Calculated properties

At the HSE06 level, wurtzite-type Al0.67Sc0.33N with lutetium substituted on 16.7% of the cation sites (cell and ions relaxed to zero stress, single Al24Sc16Lu8N48 SQS cell) shows a static dielectric tensor component ε11 = ε22 at constant strain (3 ∥ c) of 9.88 and a static dielectric tensor component ε33 at fixed strain of 15.18. According to BEEF-vdW on rescaled rev-vdW-DF2 geometries, As substituting for one Co atom 1.9 Å beneath the (0001) surface of ferromagnetic Co (remark: the same calculation in rev-vdW-DF2 missed its lab check on pure metals) has a substitutional formation energy E_f (μ_As from gaseous AsH3 minus 3/2 H2, μ_Co from ferromagnetic solid Co) of -0.38 eV and a segregation energy ΔE_seg referenced to a like site 4.0 Å beneath the surface (negative values favour this site) of 0.24 eV. At the harmonic transition-state theory on rev-vdW-DF2 level, CH2NH(ads) → CH2N(ads) + H(ads) on Si-terminated Mo3Si(110) (remark: this method missed its lab check on barriers) shows a log10 of the forward rate constant in s⁻¹ at 200 °C of 1.1, a log10 of the forward rate constant in s⁻¹ at 300 °C of 3.2, a log10 of the forward rate constant in s⁻¹ at 400 °C of 4.8, a base-10 logarithm of the per-site reverse rate constant in s⁻¹ at 300 °C and unit coverages of 3.8 and a log10 of the reactive sticking coefficient at 300 °C of -0.5. According to LDA on PBEsol geometries, randomly distributed Rh vacancies in RhSi (rhodium monosilicide) (Pnma, orthorhombic) (concentration 24% on the rhodium sublattice, 12.0 per 100 sites overall) has an electronic density of states at the Fermi energy, N(EF) of 0.34 states/(eV atom). At the r²SCAN+rVV10//rev-vdW-DF2 level, SiI3N(CH3)2(ads) → N(CH3)2(ads) + SiI3(ads) on NbSi2(10-12) with Si termination (remark: not checked against measurements) shows an energy of reaction with all species adsorbed separately of -1.29 eV. According to r²SCAN+rVV10, one lithium atom on an unsupported 1T-phase PtS2 monolayer with one sulfur vacancy on the upper side (at its adsorption site for approach from above) has a net atomic charge of Li from Bader analysis of 0.91 e, a Hirshfeld magnetic moment of Li of 0.01 Bohr magnetons, a net magnetic moment (spin) of 1 Bohr magnetons, a distance of closest approach between Li and S atoms of 2.57 Å and a distance of closest approach between Li and Pt atoms of 2.69 Å. At the ωB97M-V//ωB97X-D3(BJ) level, the gas-phase dissociation Rh(EtCp)(C2H4)⁻ → Rh(C2H4)⁻ + EtCp (remark: not checked against measurements; spin-contaminated) shows a dissociation energy at 0 K of 3.86 eV. According to rev-vdW-DF2//r²SCAN+rVV10, Hf(OiPr)4 adsorbed on α-cristobalite SiO2(101) with 2.4 OSiMe3 and 2.4 OH per nm² (coverage 0.61 per nm², intact) (remark: not checked against measurements; one of several forms of this termination; counts from the monomer, though the vapour can be largely dimers) has an electronic adsorption energy ΔE_ads, exothermic negative of -0.76 eV.